DFT results

monoclinic ordered CdS0.4Se0.6 [Cm, #8], neutral V(Se) center (site 2 of 3), 30-atom cell, from the pure elements / MACE-MPA-0 (machine-learned potential) / E_form: 2.60 eV